DFT results

| formula | space group | case | functional | electron affinity [eV] |
|---|---|---|---|---|
| Ba2MgO3 | C2/c | (001) surface, 12.5 Å film | GGA-PBEsol | 1.49 |
| SiAs2 | - | neutral missing arsenic atom (v_As) (site 3 of 4) in a sheet, 48 atoms/cell | r²SCAN | 5.15 |